{"formula": "Nb6CrGa intermetallic", "sg": "#200", "xc": "r²SCAN", "mean Bader basin volume (Nb) [Å³]": 17.2, "mean Bader basin volume (Cr) [Å³]": 15.4, "mean Bader basin volume (Ga) [Å³]": 18.3}
{"formula": "Sr2Mg3Zn2 intermetallic", "sg": "#12", "xc": "r²SCAN", "plasma frequency [eV]": 4.48, "rms Fermi velocity [×10⁵ m/s]": 5.67, "resistivity times mean free path [×10⁻¹⁶ Ω m²]": 15.7, "lowest plasma frequency [eV]": 3.32, "highest plasma frequency [eV]": 5.23, "resistivity times mean free path along best axis [×10⁻¹⁶ Ω m²]": 12.4}
{"formula": "CaNb2F12", "sg": "C2", "xc": "r²SCAN+rVV10", "effective density of valence states at 300 K [per cm³]": 4.3e+21, "distance to the next valence band [eV]": 0.01}
{"formula": "Ni5GeB", "sg": "#123", "xc": "r²SCAN", "shear modulus [GPa]": 85.4, "Young's modulus [GPa]": 228, "Poisson ratio": 0.33, "density [g/cm³]": 8.69, "hydrostatic bulk modulus [GPa]": 227, "universal anisotropy index": 0.79}
{"formula": "SrMgAsBr", "sg": "#166", "xc": "r²SCAN+rVV10", "electron density of states mass [m_e]": 1.3, "effective density of conduction states at 300 K [per cm³]": 3.6e+19, "distance to the next conduction band [eV]": 0.51, "hole mass [m_e]": 1.4, "hole density of states mass [m_e]": 3.0, "effective density of valence states at 300 K [per cm³]": 1.3e+20}
{"formula": "SrPd4Ag", "sg": "F-43m", "xc": "r²SCAN", "interband ε2 (3 eV)": 9.5, "interband ε2 (5 eV)": 4.2}
{"formula": "In2Nb3Cl9 (indium niobium chloride)", "sg": "#12", "xc": "r²SCAN", "electron mass (at 13° from c) [m_e]": 9.9, "electron mass (along b) [m_e]": 20, "electron mass (at 13° from the normal to the bc plane) [m_e]": 29}
{"formula": "Rb3AcNb2O8 (rubidium actinium niobium oxide)", "sg": "#164", "xc": "r²SCAN", "formation energy [eV/atom]": -2.79}